Computed values

[DFT (r2SCAN)] cubic La2Y2Au3 (space group I213): E_form = -0.73 eV per atom
[r2SCAN+rVV10] C5H8N2O3 (space group P21): E_form = -0.46 eV per atom
[DFT (r2SCAN)] orthorhombic GaAsO4 (space group Cmcm): E_form = -1.63 eV per atom; vs measured: GaAsO4 (P3121): formation enthalpy = -240.6 kcal/mol (298 K)
[r2SCAN+rVV10] AuSnTe (space group Pca21): E_form = -0.18 eV per atom
[r2SCAN+rVV10] triclinic SbH3SO4F6 (space group P-1): E_form = -1.81 eV per atom
[r2SCAN+rVV10] monoclinic KBiGeS3 (space group P21/m): E_form = -0.69 eV per atom
[DFT (r2SCAN)] tetragonal La2RhIrP2O2 (space group P-4m2): E_form = -2.23 eV per atom
[DFT (r2SCAN)] hexagonal Mg3Pt3Ga2 (space group P63/mcm): E_form = -0.70 eV per atom
[r2SCAN+rVV10] tetragonal Ba2PtAu3Sb4 (space group P-4m2): E_form = -0.69 eV per atom
[r2SCAN+rVV10] K2In3GaI6 (space group C2/m): E_form = -0.83 eV per atom
[DFT (r2SCAN)] monoclinic La2PdZn (space group P21/m): E_form = -0.56 eV per atom
[DFT (r2SCAN)] rhombohedral K3(B12H12)Cl (space group R-3m): E_form = -0.53 eV per atom